Calculated properties

DFT (r2SCAN) predicts that Ag5 F2 S4 V1 (Amm2, no. 38) (remark: without LO-TO splitting) has a highest zone-center phonon frequency of 450 cm-1.
r2SCAN+SOC predicts that stannite-type Cu₂HgSnTe₄ (remark: The undoped crystal's own electrons and holes change the coefficient by 10 μV/K or more up to 10²⁰ per cm³ at 300 K, up to 10²⁰ at 600 K and up to 10²⁰ at 900 K, and the second set's often at heavier doping and lower temperature too. Those values, of which some even have their sign reversed, hang on the overlap, and on giving electrons and holes the same relaxation time. r2SCAN can close a real gap. HSE06 gives these bands a gap of 0.19 eV) has a undoped Seebeck coefficient with scattering by density of states (300 K) of -55 μV/K, a undoped Seebeck coefficient with scattering by density of states (600 K) of -66 μV/K and a undoped Seebeck coefficient with scattering by density of states (900 K) of -60 μV/K.